PBE0-D3(BJ) run on gaseous BH3(py), py: pyridine finished: B-L bond length (L bound through H) = 1.215 Å, B-L bond length (L bound through N) = 1.596 Å, intrinsic atomic orbital charge on the central B = -0.42 e, QTAIM charge on the central B = 1.84 e
transition-state theory on optB88-vdW//r2SCAN+rVV10 run on bare ruthenium(0001), reaction Ru(tmm)(CO)3 → Ru(tmm)(CO)2* + CO* (Ru(tmm)(CO)3 = tricarbonyl(trimethylenemethane)ruthenium) at a full inhibitor layer of benzaldehyde (bound by benzaldehyde → C7H5O* + ½ H2; 2.5 per nm²), less one molecule per cell,, 1.57 nm² slab cell, gas phase at 10 Pa (remark: not checked against measurements; from a constrained structure, not a true saddle; the inhibitors move aside, over an unknown barrier; the rate leaves out the wait in a deeper state, so may be far too fast; the top may be a constrained point on the way into the layer; with estimated vibrations) finished: log10 of the site-normalized net reaction rate in s⁻¹ at 150 °C, with competing channels neglected = 1.0, log10 of the site-normalized net reaction rate in s⁻¹ at 250 °C, with competing channels neglected = 0.5, log10 of the site-normalized net reaction rate in s⁻¹ at 350 °C, with competing channels neglected = 0.2
DD-RSH-CAM run on C (carbon) (space group Fd-3m, No. 227), Fe_C center finished: distance between Fe and its nearest neighbor C in the +1 charge state = 1.75 Å, displacement of Fe from the lattice site in charge state +1 = 0.04 Å, distance between Fe and its nearest neighbor C in the 0 charge state = 1.72 Å, displacement of Fe from the lattice site in charge state 0 = 0.02 Å, distance between Fe and its nearest neighbor C in the -1 charge state = 1.74 Å, displacement of Fe from the lattice site in charge state -1 = 0.10 Å
rev-vdW-DF2 run on an adlayer of atomic F on Mo(321), 1.11 nm² cell finished: work function of the adsorbate-covered surface at 17.1 per nm² = 6.50 eV, average net Bader charge on each adsorbate at 17.1 nm^-2 = -0.64 e, work function of the adsorbate-covered surface at 18.0 per nm² = 6.65 eV, average net Bader charge on each adsorbate at 18.0 nm^-2 = -0.63 e
ωB97X-D3(BJ) run on gaseous Sc(OMe)3⁻, doublet, anion of: trimethoxoscandium finished: distance from central Sc to ligand O = 1.922 Å, ∠O–Sc–O = 114 °
r2SCAN+rVV10 run on fluorinated bixbyite In2O3(111) at a bridging F coverage of 3.4 nm⁻², etch step HF(g) → F (on 1 In) + H (on 1 O) (HF splitting its H-F bond, starting over In and O), in-plane cell area of 1.78 nm² (remark: not checked against measurements) finished: adsorption energy of the pre-reaction complex (negative if exothermic) = -1.12 eV, reaction energy from separated reactants to product = -1.17 eV
rev-vdW-DF2 on r2SCAN+rVV10 geometries run on SiO2 (amorphous, Si:OH = 6:1, model formula Si36O75H6), one H2O molecule, deepest energy well in a single cell, centered 2.35 Å from the closest atom of the undisturbed matrix, with a closest contact of 1.59 Å between O and H (remark: not checked against measurements; the glass is a bond-switching model) finished: solution energy E_sol (gas-phase reference, negative = bound) = -0.73 eV
ωB97M-V//ωB97X-D3(BJ) run on gaseous CoCl3, name: cobalt trichloride finished: Co 3d character of the orbital vacated on vertical ionization = 92 %, Co 4s character of the orbital vacated on vertical ionization = 5 %, r_rms (ionized orbital, vertical ionization) = 0.8 Å
HSE06 hybrid DFT run on rhombohedral germanium telluride, Li_Ge center, Δμi = 0 for all elements, relative to the elemental phases (remark: not checked against measurements) finished: ΔHf (EF = E_VBM + Eg/2) = -1.98 eV, energetically most favorable charge state, Fermi level halfway between VBM and CBM = -1 e, defect formation energy at the valence band maximum (q = -1) = -1.61 eV
transition-state theory with Eckart tunneling on PBE0-D3(BJ)//ωB97X-D3(BJ) run on bimolecular oxidative-addition reaction between W(CO)5(g) and CH4(g) producing WH(CH3)(CO)5(g) (remark: the same calculation in ωB97M-V missed its lab check on rates; may be far slower at low pressure) finished: log10 rate constant (cm3 molecule-1 s-1, 100 °C, high-P limit) = -23.5, log10 rate constant (cm3 molecule-1 s-1, 200 °C, high-P limit) = -21.1, log10 rate constant (cm3 molecule-1 s-1, 300 °C, high-P limit) = -19.4, log10 rate constant (cm3 molecule-1 s-1, 400 °C, high-P limit) = -18.3
r2SCAN meta-GGA run on amorphous mixed oxide of indium, gallium and zinc in the atomic proportions 4:2:3, O atom (bonded to 2 In, 1 Ga and 1 Zn; 3.52 Å from the defect) at an O vacancy (charge 0; the missing O was bonded to 2 In, 1 Ga and 1 Zn; nearest metals In at 1.7 Å, Zn at 1.9 Å, In at 2.5 Å, Ga at 2.6 Å and Zn at 3.5 Å) (remark: not checked against measurements; a learned potential made the glass; it may ionize in a larger cell; with the core hole its sign may differ) finished: initial-state ΔBE(O 1s) vs. the O mean in the defect-free film = 0.15 eV, O 1s binding energy shift without final-state effects, relative to the same atom in the absence of the defect = -0.11 eV
r2SCAN meta-GGA run on amorphous mixed oxide of indium, gallium and zinc in the atomic proportions 4:1:1, O atom (bonded to 3 In and 1 Ga; 3.94 Å from the defect) at interstitial H (charge +1; as a hydroxyl; nearest metals In at 2.7 Å, In at 2.8 Å, In at 2.9 Å, In at 3.0 Å and In at 3.1 Å) (remark: not checked against measurements; a learned potential made the glass; includes a lasting rearrangement of the glass; without the cell's charged background, about 0.2 eV higher per unit of positive charge; with the core hole its sign may differ) finished: initial-state ΔBE(O 1s) vs. the O mean in the defect-free film = -0.32 eV, O 1s binding energy shift without final-state effects, relative to the same atom in the absence of the defect = -0.07 eV
ωB97M-V//ωB97X-D3(BJ) run on TiCl4⁻ formation through loss of neutral PH3 in DEA to gaseous TiCl4(PH3) (remark: not checked against measurements; far from the other functionals) finished: thermochemical reaction threshold ΔE(0 K) = -2.99 eV
HSE06 on r2SCAN+rVV10 geometries run on Hf0.5Zr0.5O2 (polar orthorhombic, Pca2_1) co-doped with Y on 3.12% and Gd on 3.12% of cation sites, with charge-compensating vacancies on 1.56% of the O sublattice, stress-free, one SQS (Hf15Zr15YGdO63), homogeneous switching, polar layers become spacers and spacers become polar (remark: 4f levels left out) finished: computed E_gap (at the transition state) = 5.2 eV
PBE0-D3(BJ)/SMD//B3LYP-D4 run on Si–O bond rupture in Si(OH)3-OH on reaction with NH3 in aqueous medium, plus 3 explicit H2O, etchant conc. 1 M, proceeding associatively (remark: this method missed its lab check; the change with temperature is unreliable) finished: base-10 logarithm of the per-bond Eyring rate in s⁻¹ at 80 °C and an etchant concentration of 1 mol L⁻¹ = -4.3
rev-vdW-DF2 run on single Ru adatom on uncoated GaAs(110) (remark: the same calculation in r2SCAN+rVV10 missed its lab check on barriers; it lies within the top layers, so is no ordinary adatom; assumes that the spin changes freely along the path; functionals disagree on its spin) finished: minimum activation energy for surface diffusion by hopping = 0.991 eV, activation energy for surface diffusion by hopping, second-lowest-barrier direction = 2.118 eV
r2SCAN meta-GGA run on wurtzite AlN with 16.7% B on the cation sublattice, +2% biaxially strained (0001) film, disorder represented by a single Al40B8N48 SQS, concerted polarization flip through the flat-layered hexagonal structure finished: spontaneous polarization Ps (half the switched charge along c) = 134.7 μC cm⁻²
LC-ωPBE-D3(BJ)/SMD//B3LYP-D4 with no outer waters and a literature proton hydration energy run on aqueous half-reaction [Co(NH3)4(H2O)2]³⁺ + e⁻ ⇌ [Co(NH3)4(H2O)2]²⁺ (remark: the same calculation in ωB97M-V/SMD missed its lab check; the method's mean absolute error on like measurements is 0.44 V) finished: E° vs SHE = 1.01 V
HISS run on Cl on O's site in amorphous In-Ga-Zn oxide (In:Ga:Zn = 1:3:2), at an O site originally bonded to Ga at 1.84 Å, Zn at 1.98 Å, Ga at 2.01 Å, Zn at 2.16 Å (remark: a learned potential made the glass; not checked against measurements; one site in one model; the ion has left its site, so it's more like an interstitial near a neutral vacancy; a lower form of another sort isn't counted) finished: (1+/1−) transition level below the conduction band = 0.06 eV
PBEsol (partly with r2SCAN force constants) + T-matrix and Boltzmann transport run on ZnInGaO4 (space group R3m), Sn on Ga's site, ordered model, charge +1, no free-carrier scattering, averaged over directions (remark: the same calculation in r2SCAN missed its lab check on dopants that give free carriers; the defect's scattering is probably a little low; the real, disordered material conducts heat much less well) finished: lattice thermal conductivity at 300 K for a defect concentration of 1 × 10¹⁷ cm⁻³ = 23.2 W/(m K), κ_lat(300 K) at a defect concentration of 1×10¹⁸ cm⁻³ = 23.2 W/(m K), lattice thermal conductivity at 300 K for a defect concentration of 1 × 10¹⁹ cm⁻³ = 23.0 W/(m K), kph (300 K, defect conc. 1e20 cm⁻³) = 21.7 W/(m K), κL at 300 K with 1 × 10²¹ defects/cm³ = 16.1 W/(m K)
RPBE on r2SCAN geometries run on Mo atom occupying an Ni site in amorphous Ni55W45, mean across local environments, one per site (remark: the same calculation in r2SCAN missed its lab check; a learned potential made the glass; only 1 site gave a value; sites were chosen for an easy hop of the host's atom) finished: vacancy-mechanism activation energy referenced to Ni self-diffusion, ΔEm − Eb with Eb positive for attraction = -0.22 eV
transition-state theory on ωB97M(2)//PBE0-D3(BJ) run on gas-phase reaction BiMe3 + HF → BiMe2F + CH4 (remark: not checked against measurements; the barrier from the reactants' complex may be much higher) finished: log10 of the pseudo-first-order rate coefficient (s⁻¹) at 200 °C under 100 Pa of the co-reactant = -8.3, log10 of the pseudo-first-order rate coefficient (s⁻¹) at 300 °C under 100 Pa of the co-reactant = -6.2, log10 of the pseudo-first-order rate coefficient (s⁻¹) at 400 °C under 100 Pa of the co-reactant = -4.8
PBEsol + defect scattering theory run on PtAl2 (platinum dialuminide) (space group Fm-3m, No. 225), V_Pt center (remark: not checked against measurements; spin-orbit coupling would change it) finished: dρ_0/dc (c → 0) = 6.94 μΩ cm per at.%
r2SCAN+rVV10 run on gallium-doped tetragonal ZrO2 (space group P42/nmc) with Ga on 6.25% of its cation sites and compensating vacancies on 1.56% of its O sites, σ = 0, single SQS configuration, Zr30Ga2O63 finished: mean BEC of Ga = 3.32 e, mean BEC of Zr = 5.39 e, mean BEC of O = -2.67 e